DFT results

amorphous InGaZnO4 with 6.9 OH per nm², surface In atom (bonded to 4 O, and to Cl of the adsorbate; 1.3 Å below the adsorbate-free surface's top heavy atom) beside reacted SiMe3Cl (split into C3H9Si (on O) and Cl (on In)), coverage 0.86 per nm² by r2SCAN on r2SCAN+rVV10 geometries (remark: one small patch, and a learned potential made the glass; the surface is metastable, as it has a lower form; other products may be lower) -> ground-state partial charge on In from Bader analysis 1.90 e, QTAIM charge of In in the presence of the core hole, including the hole's charge 2.31 e
amorphous SiO2 with 4.1 OH per nm², reaction O-H* + SiH3Cl → O-SiH3* + HCl, 1.45 nm² cell by HSE06-D3(BJ)//r2SCAN+rVV10 (remark: r2SCAN+rVV10 missed its lab check on barriers; one patch of a glass that a learned potential made; the reference surface relaxed to a lower form; the slab has a lower form) -> transition-state energy relative to the separated reactants 0.44 eV
F-terminated Si(100)-(2×1), one F per dimer atom, etch step (*Ge)(*Si)SiF2 → the surface without it + SiF2(g) (SiF2 leaving; once the site has reacted with 1 F2; Ge in place of one of the site's Si neighbours), cell area 1.18 nm² by HSE06-D3(BJ)//r2SCAN+rVV10 (remark: r2SCAN+rVV10 missed its lab check on barriers; no saddle was found) -> E_act 3.12 eV, overall barrier including desorption (largest rise from any state to a later one) 3.12 eV